{"compound": "SrIn2Bi2", "space_group": "Cmcm", "method": "r2SCAN+rVV10", "plasma frequency [eV]": 4.66, "rms band velocity at the Fermi level [×10⁵ m/s]": 8.06, "electrical resistivity times electron MFP [×10⁻¹⁶ Ω m²]": 20.8, "min. plasma freq. [eV]": 1.54, "maximum Drude plasma frequency [eV]": 5.69, "ρ × λ (best axis) [×10⁻¹⁶ Ω m²]": 13.9}